DFT results

[ωB97M-V/C-PCM//B3LYP-D4] In(OH)2(H2O)-PH2 + HO2⁻ reaction in aqueous solution (In–P bond oxidation, InP cluster model), 3 further explicit waters, etchant at 1 mol/L, multistep oxidation (remark: this method missed its lab check; the change with temperature is unreliable; B3LYP-D4 and ωB97M-V disagree, so the saddle may be misplaced; probably too high, as this functional overestimates saddles with a long O-O bond; the metal has fewer neighbors than in many solids, so may react far more easily than its film; the metal may hold too few waters; ωB97M-V's barriers on metals are below measured ones): per-bond log10 TST rate (rate in s⁻¹) for 1 M etchant at T = 80 °C = -4.6